Formula & Space group & System & Method & Remark & Result \\
\hline
tetragonal Cs$_{2}$SnF$_{4}$I$_{2}$ & I4/mmm & - & r2SCAN & doubtful & harmonic average of the effective mass of holes over crystal directions 1.567 m_0 \\
monoclinic Ge$_{2}$SnCl$_{7}$F & Cm & - & r²SCAN+rVV10 & - & harmonic average of the effective mass of holes over crystal directions 1.043 m_0 \\
cubic Ca$_{2}$ZnWO$_{6}$ & Fm$\bar{3}$m & - & r2SCAN & doubtful & harmonic average of the effective mass of holes over crystal directions 0.670 m_0 \\
hexagonal silicon dioxide & P6$_{3}$22 & - & TASK & doubtful & harmonic average of the effective mass of holes over crystal directions 1.667 m_0 \\
orthorhombic Ba$_{3}$SnO$_{4}$ & Pmm2 & - & r2SCAN & doubtful & harmonic average of the effective mass of holes over crystal directions 0.954 m_0 \\
monoclinic Li$_{2}$MgSiS$_{2}$Te$_{2}$ & C2 & - & WC & - & harmonic average of the effective mass of holes over crystal directions 1.442 m_0 \\
Au4CdHgBr8 & Amm2 & - & optB88-vdW & doubtful: it relaxed to a cell whose proportions differ from the given one's by over 8% & harmonic average of the effective mass of holes over crystal directions 1.740 m_0 \\
cubic MgNbOsAl & F$\bar{4}$3m & - & N12 & doubtful & harmonic average of the effective mass of holes over crystal directions 0.515 m_0 \\
chalcopyrite magnesium silicon diphosphide & - & +1% uniaxial strain along [100], other dimensions held & r2SCAN & - & harmonic average of the effective mass of holes over crystal directions 0.368 m_0; median energy of optical excitations 4.984 eV; E(ε) − E(0) 0.820 meV/atom; stress along the uniaxial loading direction (positive for tension) 1.294 GPa \\
orthorhombic CaSn$_{2}$ZnO$_{4}$ & Imm2 & - & vdW-DF-cx & doubtful: it relaxed to a cell whose proportions differ from the given one's by over 8% & harmonic average of the effective mass of holes over crystal directions 0.444 m_0 \\
hexagonal CaCdOS & P6$_{3}$mc & +1.5% uniaxial strain along [0001], other dimensions held & PBEsol & - & harmonic average of the effective mass of holes over crystal directions 0.491 m_0; E(ε) − E(0) 1.348 meV/atom; stress along the uniaxial loading direction (positive for tension) 1.591 GPa \\
BaSrScNbO6 & R3 & - & PBEsol & doubtful: two programs disagree under PBEsol & harmonic average of the effective mass of holes over crystal directions 2.807 m_0 \\
tetragonal AgSc$_{2}$AsSe$_{2}$ & I$\bar{4}$m2 & - & MS0 & - & harmonic average of the effective mass of holes over crystal directions 0.930 m_0 \\
W2S3Se & Cm & +2.4% biaxial strain in the (100) plane, other dimensions held & rev-vdW-DF2 & - & harmonic average of the effective mass of holes over crystal directions 0.677 m_0; E(ε) − E(0) 17.26 meV/atom; mean in-plane normal stress in the tension-positive convention 6.049 GPa \\
trigonal SnSeO & P3$_{1}$ & -0.5% biaxial strain in the (0001) plane & LDA & - & harmonic average of the effective mass of holes over crystal directions 1.245 m_0 \\
tetragonal CsRbWO$_{4}$ & I$\bar{4}$ & - & SCAN+rVV10 & doubtful & harmonic average of the effective mass of holes over crystal directions 7.722 m_0 \\
rhombohedral Cd$_{2}$Zn$_{5}$Te$_{7}$ & R3m & - & r2SCAN & - & harmonic average of the effective mass of holes over crystal directions 0.261 m_0 \\
rhombohedral Ca$_{2}$AuO$_{2}$Cl & R$\bar{3}$m & +2% biaxial strain in the (0001) plane, other dimensions held & r2SCAN & doubtful & harmonic average of the effective mass of holes over crystal directions 7.402 m_0 \\
AgGaP2Se6 & P-31c & +0.5% biaxial strain in the (0001) plane & r²SCAN+D3(BJ) & doubtful & harmonic average of the effective mass of holes over crystal directions 0.946 m_0 \\
beta-aluminium titanate & - & +2% uniaxial strain along [001] & vdW-DF2 & - & harmonic average of the effective mass of holes over crystal directions 1.108 m_0 \\
tetragonal ordered Mg$_{0.5}$Zn$_{0.5}$Se & I$\bar{4}$2d & - & MS1 & - & harmonic average of the effective mass of holes over crystal directions 0.429 m_0 \\
monoclinic Mg$_{5}$S$_{2}$SeTe$_{2}$ & C2/m & - & r2SCAN & - & harmonic average of the effective mass of holes over crystal directions 0.433 m_0 \\
monoclinic CdSbO$_{2}$F & P2$_{1}$/m & +2% uniaxial strain along [010], other dimensions held & r²SCAN+D3(BJ) & - & harmonic average of the effective mass of holes over crystal directions 0.918 m_0; E(ε) − E(0) 2.842 meV/atom; stress along the uniaxial loading direction (positive for tension) 3.262 GPa \\
cubic PbHfO3 & Pm-3m & - & optB88-vdW & doubtful & harmonic average of the effective mass of holes over crystal directions 1.640 m_0 \\